Simulation summary

crystal & case & functional & remark & 2D density of O(film)···Pt(electrode) close contacts [per nm²] & smallest interatomic separation between film-side O and electrode-side Pt [Å] & average O(film)–Pt(electrode) bond length [Å] & 2D density of Ti(film)···Pt(electrode) close contacts [per nm²] & smallest interatomic separation between film-side Ti and electrode-side Pt [Å] & average Ti(film)–Pt(electrode) bond length [Å] \\
\hline
Pt(001)/P4mm-PbTiO3(001)/Pt(001) junction in short circuit & 17 cation planes thick, ending in TiO2, fcc Pt strained to fit the film, abrupt single-domain model, with Hf in place of all the outermost cations at its top interface, polarized toward the top interface, at the interface that the polarization points away from & r²SCAN+rVV10 & not checked against measurements & 13.3 & 2.05 & 2.05 & 26.6 & 3.07 & 3.07 \\